{"formula": "tetragonal GaHg₂CuS₄", "sg": "No. 82", "xc": "DFT-r2SCAN", "formation energy [eV per atom]": -0.48}
{"formula": "orthorhombic MoW₂Ta₃(0 1 0) slab", "sg": "No. 65", "case": "20.3 Å thick layer", "xc": "DFT-PBEsol", "density of states within about 0.2 eV of the Fermi level [states/eV per atom]": 0.750}
{"formula": "monoclinic LiSbS", "sg": "No. 11", "case": "point defect O_S, 1/8 substitution", "xc": "MACE-MPA-0 (machine-learned potential)", "substitution energy [eV]": -1.50}
{"formula": "monoclinic Fe₂P₂O₇(0 1 0) slab", "sg": "No. 12", "case": "12.0 Å thick layer", "xc": "DFT-PBEsol", "electron affinity [eV]": 4.54}
{"formula": "monoclinic ordered Sn₀.₅Ge₀.₂₅Si₀.₂₅", "sg": "No. 11", "xc": "SevenNet-0+D3(BJ) (machine-learned potential)", "volume [Å³ per atom]": 27.8}
{"formula": "cubic SnPtHf₆", "sg": "No. 200", "case": "point defect Cu_Pt, 1/4 substitution", "xc": "DFT-HSE06", "substitution energy [eV]": 2.79}
{"formula": "Se8Te3O", "sg": "C2", "xc": "rev-vdW-DF2", "remark": "doubtful", "onset of strong absorption (10 per μm) [eV]": 1.044}
{"formula": "Au₃Mn", "case": "slab cut parallel to the (0001) plane, t ≈ 9 Å, outermost Au atoms replaced with Cu", "xc": "DFT-PBEsol", "magnetic moment [μB per atom]": 1.13}
{"formula": "monoclinic ZrNa₂Se₃", "sg": "No. 12", "xc": "DFT-HSE06", "theoretical smallest direct gap [eV]": 2.312}
{"formula": "tetragonal BaGeAs₂(1 1 0) slab", "sg": "No. 122", "case": "7.9 Å thick layer", "xc": "DFT-r2SCAN", "electron affinity [eV]": 2.80}
{"formula": "monoclinic In₂PdSr₂", "sg": "No. 12", "xc": "PET-MAD-S 1.6 (machine-learned potential)", "bulk modulus [GPa]": 38}
{"formula": "monoclinic Au₆Pd₂Cr(0 0 1) slab", "sg": "No. 12", "case": "6.1 Å thick layer", "xc": "TM", "remark": "not the ground state", "work function [eV]": 5.10}
{"formula": "hexagonal ZrSe₂", "sg": "No. 187", "xc": "HSE06+D3", "volume [Å³ per atom]": 26.2}
{"formula": "cubic IrRuTaMg(1 1 0) slab", "sg": "No. 216", "case": "11.0 Å thick layer", "xc": "DFT-PBEsol", "surface energy [J/m²]": 2.63}
{"formula": "LaAg3Sb2", "sg": "P-3m1", "case": "(10-10) surface, 16.0 Å film", "xc": "DFT-r2SCAN", "remark": "doubtful", "work function [eV]": 4.23}
{"formula": "D022 Al₃V", "sg": "No. 139", "case": "point defect Mn_Al (site 1 of 2), 6.67% Mn doping", "xc": "SCAN+rVV10", "density of states within about 0.4 eV of the Fermi level [states/eV per atom]": 0.313, "spin polarisation near the Fermi level [%]": -38.48, "net spin moment of the cell [μB]": 6.13, "largest spin moment on one atom [μB]": 3.568}